[transition-state theory on r2SCAN+rVV10 (no better than guessing on published processes)] disordered RuO2 layer on Ru(0001), with 3.8 OH per nm² (a model of ruthenium's native oxide) versus amorphous SiO2 with 4.1 OH per nm², initial uptake of MoCl5 after the inhibitor bis(dimethylamino)dimethylsilane (100 Pa; a full layer wherever it stays), precursor pressure of 10 Pa (remark: this method missed its lab check on sticking probabilities; first steps on ideal surfaces, not a film's selectivity; one patch of a glass that a learned potential made; the slab has a lower form; this approach missed its lab check on selectivity; uptake on oxidised Ru is rough): lg of the uptake rate on surface-oxidised Ru relative to that on SiO2, at 250 °C = 6.8